At the G0W0@ωB97X-D3(BJ)//ωB97X-D3(BJ) level, gaseous WMe (name: methyltungsten) (remark: not checked against measurements) shows an ionisation energy of occupied level 7, counted from the highest, degenerate levels grouped of 21.3 eV. At the G0W0@ωB97X-D3(BJ)//ωB97X-D3(BJ) level, gaseous WCl3(NH2) (name: amidotrichlorotungsten) (remark: not checked against measurements) shows an ionisation energy of occupied level 7, counted from the highest, degenerate levels grouped of 12.1 eV, an ionisation energy of occupied level 8, counted from the highest, degenerate levels grouped of 12.4 eV, an ionisation energy of occupied level 9, counted from the highest, degenerate levels grouped of 12.5 eV, an ionisation energy of occupied level 10, counted from the highest, degenerate levels grouped of 12.6 eV, an ionisation energy of occupied level 11, counted from the highest, degenerate levels grouped of 13.0 eV and an ionisation energy of occupied level 12, counted from the highest, degenerate levels grouped of 13.4 eV. At the G0W0@ωB97X-D3(BJ)//ωB97X-D3(BJ) level, gaseous Hf(MeCp)2 (name: bis(methylcyclopentadienyl)hafnium) (remark: not checked against measurements; a ground state's spin is unsure) shows an ionisation energy of occupied level 7, counted from the highest, degenerate levels grouped of 12.3 eV, an ionisation energy of occupied level 8, counted from the highest, degenerate levels grouped of 12.3 eV, an ionisation energy of occupied level 9, counted from the highest, degenerate levels grouped of 12.7 eV, an ionisation energy of occupied level 10, counted from the highest, degenerate levels grouped of 13.3 eV, an ionisation energy of occupied level 11, counted from the highest, degenerate levels grouped of 13.5 eV and an ionisation energy of occupied level 12, counted from the highest, degenerate levels grouped of 13.5 eV. At the G0W0@ωB97X-D3(BJ)//ωB97X-D3(BJ) level, gaseous B(OH2) (name: aquaboron) (remark: not checked against measurements) shows an ionisation energy of occupied level 7, counted from the highest, degenerate levels grouped of 34.8 eV. According to G0W0@ωB97X-D3(BJ)//ωB97X-D3(BJ), gaseous GaH(NH2) (name: amidohydridogallium) (remark: not checked against measurements) has an ionisation energy of occupied level 7, counted from the highest, degenerate levels grouped of 16.4 eV, an ionisation energy of occupied level 8, counted from the highest, degenerate levels grouped of 25.4 eV, an ionisation energy of occupied level 9, counted from the highest, degenerate levels grouped of 26.2 eV and an ionisation energy of occupied level 10, counted from the highest, degenerate levels grouped of 26.8 eV. At the G0W0@ωB97X-D3(BJ)//ωB97X-D3(BJ) level, gaseous POI2 (name: diiodooxophosphorus) (remark: not checked against measurements) shows an ionisation energy of occupied level 7, counted from the highest, degenerate levels grouped of 11.0 eV, an ionisation energy of occupied level 8, counted from the highest, degenerate levels grouped of 11.1 eV, an ionisation energy of occupied level 9, counted from the highest, degenerate levels grouped of 11.3 eV, an ionisation energy of occupied level 10, counted from the highest, degenerate levels grouped of 11.6 eV, an ionisation energy of occupied level 11, counted from the highest, degenerate levels grouped of 13.3 eV and an ionisation energy of occupied level 12, counted from the highest, degenerate levels grouped of 14.0 eV. At the G0W0@ωB97X-D3(BJ)//ωB97X-D3(BJ) level, gaseous Pt(CO)3(NH3) (name: amminetricarbonylplatinum) (remark: not checked against measurements) shows an ionisation energy of occupied level 7, counted from the highest, degenerate levels grouped of 17.6 eV, an ionisation energy of occupied level 8, counted from the highest, degenerate levels grouped of 18.7 eV, an ionisation energy of occupied level 9, counted from the highest, degenerate levels grouped of 19.0 eV, an ionisation energy of occupied level 10, counted from the highest, degenerate levels grouped of 28.6 eV and an ionisation energy of occupied level 11, counted from the highest, degenerate levels grouped of 34.5 eV. According to G0W0@ωB97X-D3(BJ)//ωB97X-D3(BJ), gaseous MoCp(OMe)2 (name: (cyclopentadienyl)dimethoxomolybdenum) (remark: not checked against measurements) has an ionisation energy of occupied level 7, counted from the highest, degenerate levels grouped of 10.4 eV, an ionisation energy of occupied level 8, counted from the highest, degenerate levels grouped of 10.6 eV, an ionisation energy of occupied level 9, counted from the highest, degenerate levels grouped of 11.0 eV, an ionisation energy of occupied level 10, counted from the highest, degenerate levels grouped of 11.2 eV, an ionisation energy of occupied level 11, counted from the highest, degenerate levels grouped of 13.3 eV and an ionisation energy of occupied level 12, counted from the highest, degenerate levels grouped of 13.4 eV. According to G0W0@ωB97X-D3(BJ)//ωB97X-D3(BJ), gaseous LaCp2 (name: bis(cyclopentadienyl)lanthanum) (remark: not checked against measurements) has an ionisation energy of occupied level 7, counted from the highest, degenerate levels grouped of 12.9 eV, an ionisation energy of occupied level 8, counted from the highest, degenerate levels grouped of 13.2 eV, an ionisation energy of occupied level 9, counted from the highest, degenerate levels grouped of 17.0 eV, an ionisation energy of occupied level 10, counted from the highest, degenerate levels grouped of 17.5 eV, an ionisation energy of occupied level 11, counted from the highest, degenerate levels grouped of 21.8 eV and an ionisation energy of occupied level 12, counted from the highest, degenerate levels grouped of 23.5 eV. At the G0W0@ωB97X-D3(BJ)//ωB97X-D3(BJ) level, gaseous SnCl2Br (name: bromodichlorotin) (remark: not checked against measurements) shows an ionisation energy of occupied level 7, counted from the highest, degenerate levels grouped of 13.2 eV, an ionisation energy of occupied level 8, counted from the highest, degenerate levels grouped of 13.4 eV, an ionisation energy of occupied level 9, counted from the highest, degenerate levels grouped of 13.5 eV, an ionisation energy of occupied level 10, counted from the highest, degenerate levels grouped of 13.8 eV, an ionisation energy of occupied level 11, counted from the highest, degenerate levels grouped of 16.4 eV and an ionisation energy of occupied level 12, counted from the highest, degenerate levels grouped of 16.9 eV. At the G0W0@ωB97X-D3(BJ)//ωB97X-D3(BJ) level, gaseous Si(nPr)Cl (name: chloro(propyl)silicon) shows an ionisation energy of occupied level 7, counted from the highest, degenerate levels grouped of 15.5 eV, an ionisation energy of occupied level 8, counted from the highest, degenerate levels grouped of 16.5 eV and an ionisation energy of occupied level 9, counted from the highest, degenerate levels grouped of 19.9 eV. At the G0W0@ωB97X-D3(BJ)//ωB97X-D3(BJ) level, gaseous PbCl3 (name: lead trichloride) (remark: not checked against measurements) shows an ionisation energy of occupied level 7, counted from the highest, degenerate levels grouped of 13.6 eV, an ionisation energy of occupied level 8, counted from the highest, degenerate levels grouped of 17.2 eV, an ionisation energy of occupied level 9, counted from the highest, degenerate levels grouped of 17.7 eV, an ionisation energy of occupied level 10, counted from the highest, degenerate levels grouped of 24.7 eV and an ionisation energy of occupied level 11, counted from the highest, degenerate levels grouped of 25.3 eV.